Computed values

KNaSb2O4 (space group C2) was studied in PBEsol+D3(BJ) (remark: doubtful: it includes the strain energy of another functional's geometry), where its energy of mixing ΔE<sub>mix</sub> (reference states: KSbO<sub>2</sub> and NaSbO<sub>2</sub>, both in space group C2/c) equals 28.05 meV per atom.